RPBE//r2SCAN+rVV10 predicts that a neutral Sc atom on Al's site in bare AlN(0001)-2×2 surface with Al adatoms (cell cross-section 1.00 nm² parallel to the surface) (remark: r2SCAN+rVV10 missed its lab check) has a segregation energy from the fifth atomic layer to the top atomic layer (a site that bears an adatom) (negative if favourable) of -0.47 eV, a segregation energy from the fifth atomic layer to the top atomic layer (a threefold site) (negative if favourable) of -1.66 eV and a segregation energy from the fifth atomic layer to the third atomic layer (negative if favourable) of -0.07 eV.